First-principles data

According to WC, In2Al4N3P3 (space group P3m1) (lattice fixed to that of In2Al4N3As3) has an electronic DOS in a window of about ±0.4 eV centered on the Fermi energy of 0.056 states/eV per atom. At the LDA level, CuIn2Bi (space group R3m) ((0001) biaxial strain, ε = -1.2%) shows an electronic DOS in a window of about ±0.2 eV centered on the Fermi energy of 0.428 states/eV per atom and an average Fermi velocity of 9.091 10⁵ m/s. At the vdW-DF3-opt1 level, Cs2AgAuS2 (space group P-6m2) shows an elastic tensor component C44 of 16.78 GPa, a VRH Poisson's ratio of 0.322, a polycrystalline P-wave velocity of 3.143 km s⁻¹, a polycrystalline shear wave velocity of 1.611 km s⁻¹ and a Debye temperature from elastic constants of 176.3 K. According to r²SCAN, Sc3CoIn (space group P63/mmc) (-1.6% axial strain in the [1-100] direction) has a cell length a of 6.826 Å, a lattice parameter c of 5.112 Å, a theoretical density of 4.914 g/cc, a mean nearest-neighbor separation of 2.599 Å, a shortest Co–neighbor distance in the first coordination shell of 2.443 Å and a d_max from Co to its first coordination shell of 2.556 Å. According to HSE03+SOC, ZnSnGePAs (space group P1) (+2% (001) biaxial strain, out-of-plane dimension fixed) has a computed electronic band gap of 0.30 eV. At the r2SCAN+rVV10 level, CrAlF6 (space group P4/mmm) (P4/mmm order with 67% unlike pairs) shows a net magnetic moment μ of 0.38 Bohr magnetons per atom. According to SevenNet-0+D3(BJ) (machine-learned potential), Si2H2Cl4 (space group P21/c) (at a pressure of 4 GPa) (remark: without LO-TO splitting) has a highest-frequency Γ mode without LO–TO splitting of 2165 1/cm. According to evGW@r2SCAN, In3Al3As4P2 (space group Cm) has a computed smallest direct gap of 1.871 eV. According to MS-B86bl, Ba4Fe (space group Pm-3m) has an electronic DOS in a window of about ±0.2 eV centered on the Fermi energy of 0.832 states/eV per atom, a DOS spin polarization near EF of -4.44 % and a largest single-site spin moment (m_max) of 2.693 μ_B. According to r²SCAN, Ta2TiMoSi4 (space group Pmm2) (+0.5% uniaxial strain along [010]) has an average volume per atom of 15.3 A^3/atom. According to TM, LiPt4PdSb (space group P4/mmm) has a computed electronic band gap of 0.00 eV. According to PBEsol, NbHfCN (space group R3m) has a computed electronic band gap of 0.00 eV. According to vdW-DF-C09, CaLaAlS4 (space group P21/m) (remark: doubtful: it includes the strain energy of another functional's geometry) has a formation enthalpy of -1.99 eV/atom. At the PBEsol level, NbMoTi2O8 (space group C222) (-4.5% (001) biaxial strain, out-of-plane dimension fixed) (remark: doubtful) shows a strain energy Es of 50.83 meV per atom and a mean biaxial stress (tension positive) of -14.67 GPa. According to r²SCAN, ScY6GaN8 (space group P3m1) (lattice fixed to that of ScIn6GaN8) has a mean nearest-neighbor separation of 2.090 Å and an average distance from the Y site to its 4 nearest neighbors of 2.169 Å. At the HSE06 level, Sr2Zn2As3 (space group C2/m) (-3.6% biaxial strain in the (001) plane, other dimensions held) shows a computed smallest direct gap of 0.664 eV. At the evGW0@r2SCAN level, CdZn3S3Se (space group Cm) (on the lattice of MgZn3S3Se) shows a computed smallest direct gap of 3.084 eV. At the PET-OMat-S (machine-learned potential) level, Na5Co2S4Br (space group I4mm) shows a bulk modulus K of 32 GPa. At the SCAN level, CsAlAsH (space group P3m1) (+2.4% biaxial strain in the (0001) plane) shows an average volume per atom of 25.4 A^3/atom. According to r²SCAN, Ba2Cd2AsSbF2 (space group P4mm) has an average volume per atom of 25.0 A^3/atom. According to PBEsol, La3Ni2N6 (space group I4/mmm) (at 3 GPa) has an average volume per atom of 12.7 A^3/atom. At the TASK level, Pb3Nb2O8 (space group R-3m) (lattice fixed to that of Ba3Nb2O8) (remark: doubtful) shows a hole effective mass (harmonic mean over directions) of 2.655 mₑ. According to v2-sregTM, Ti2CoPd2Si4 (space group P-3m1) (+1.6% axial strain in the [11-20] direction) has an electronic DOS in a window of about ±0.2 eV centered on the Fermi energy of 0.605 states/eV per atom. According to r²SCAN, Sn4PbAs2 (space group P1) has an electronic DOS in a window of about ±0.4 eV centered on the Fermi energy of 0.223 states/eV per atom.